Computed values

1. InGaZnO$_{4}$ quenched into the amorphous state at 270 K ps⁻¹, O atom (neighbours Ga at 1.87 Å (which has 4 O), In at 2.08 Å (5 O), In at 2.17 Å (4 O), Zn at 2.37 Å (6 O); 3.44 Å from the defect) at an O vacancy (charge +1; the missing O was bonded to 2 In, 1 Ga and 1 Zn; nearest metals In at 1.9 Å, Zn at 2.3 Å, In at 2.8 Å, Ga at 3.3 Å and Ga at 3.4 Å): LAK on r2SCAN geometries (remark: a learned potential made the glass; it may ionize in a larger cell; this form is never the stable one in HSE06) local s spin magnetization inside the PAW sphere 0.009 electrons, p contribution to the atom's net spin in its projector augmented-wave (PAW) sphere 0.058 electrons